compound & symmetry & case & theory & remark & result \\
\hline
monoclinic TiPd4Au3 & C2/m, #12 & Cu on the Au site (Cu_{Au}) (next to 4 Au and 8 Pd), 1 in every 12 substituted & HSE & - & D(E) averaged from about 0.4 eV below to about 0.4 eV above E_F 0.382 states/eV per atom \\
monoclinic ordered Sc0.5Ga0.25Al0.25N & C2/m, #12 & - & EV93 & - & calculated energy gap 1.3 eV \\
orthorhombic EuIrSn2 & Cmcm, #63 & (001) surface plane, 3.7 Å thick film & HSE & doubtful & workfunction 4.2 eV \\
ZrTiSi2O8 & I-4 & - & HSE & doubtful: it includes the strain energy of another functional's geometry & mixing energy relative to ZrSiO4 and TiSiO4 in the I41/a structure 19.51 meV per atom \\